Q: What does SOGGA give for a Ti substitutional on Mo (Ti_Mo) (next to 7 Mo, 6 Nb and 1 V) in Mo3NbV (space group C2/c) (1 in 18) (remark: doubtful: it includes the strain energy of another functional's geometry)?
A: The substitution energy E_sub is 0.0 eV.

Task: estimate the GGA-PBEsol result for a Ga substitutional on Al (GaAl) in AgAlTe4Zn2 (space group I-42m) (1 in 4).
Answer: substitution energy E_sub 0.3 eV

Task: estimate the SevenNet-l3i5 (machine-learned potential) result for a Mg substitutional on In (MgIn) (site 1 of 8) in AsIn2P (space group Cm) (1 in 16).
Answer: substitution energy E_sub -0.6 eV

Task: estimate the r²SCAN+rVV10+SOC result for S substituting for P in Sr2Pd4PSb3 (space group P-4m2) (1 in 4) (remark: doubtful: it includes the strain energy of another functional's geometry).
Answer: substitution energy E_sub -0.5 eV

Task: estimate the SCAN+rVV10 result for Pt substituting for Cd in stannite Cu2CdSnS4 (space group I-42m) (1 in 4) (remark: doubtful: it includes the strain energy of another functional's geometry).
Answer: substitution energy E_sub 2.0 eV

Task: estimate the optPBE-vdW result for Fe substituting for Co in LaRh2CoB (space group P2/m) (1 in 6) (remark: doubtful: it includes the strain energy of another functional's geometry).
Answer: substitution energy E_sub 0.4 eV

Q: What does MACE-MPA-0 (machine-learned potential) give for a Pd substitutional on Cd (PdCd) in CdAs2 (cadmium diarsenide) (space group I4122) (1 in 16)?
A: The substitution energy E_sub is 0.2 eV.

Task: estimate the SevenNet-0 (machine-learned potential) result for Al substituting for Ga (5-fold site) in KGa3 (space group F222) (1 in 18).
Answer: substitution energy E_sub 0.2 eV

Q: What does r²SCAN give for a vanadium substitutional on Ti in As2NbSi2Ti (space group P4mm) (1 in 4)?
A: The substitution energy E_sub is 0.8 eV.

Q: What does HSE give for an As substitutional on Ga (As_Ga) in MAX-phase CGaV2 (1 in 8)?
A: The substitution energy E_sub is 0.2 eV.

Task: estimate the HSE result for Au substituting for Al in hcp Al (space group P63/mmc) (1 in 36) (remark: doubtful: it includes the strain energy of another functional's geometry).
Answer: substitution energy E_sub -0.3 eV

Q: What does r²SCAN+SOC give for a Hf substitutional on Sc (HfSc) in LaMgPd4Sc2 (space group R-3m) (1 in 8) (remark: doubtful: it includes the strain energy of another functional's geometry)?
A: The substitution energy E_sub is 0.6 eV.